crystal  case  theory  remark  quadrupole coupling C_Q of ⁷¹Ga [MHz]
amorphous indium gallium zinc oxide with an atomic ratio of In:Ga:Zn = 1:2:1  Ga atom (bonded to 5 O; 2.41 Å from the defect) at interstitial H (charge -1; as a hydroxyl; nearest metals Ga at 2.4 Å, Ga at 2.4 Å, In at 2.8 Å, Ga at 2.9 Å and Ga at 3.0 Å)  HSE06 on r2SCAN geometries  such values missed their lab check; a learned potential made the glass; it may ionize in a larger cell; metals trap two of the electrons, and in HSE06 such forms are almost never as stable as charge +1; includes a lasting rearrangement of the glass  26.8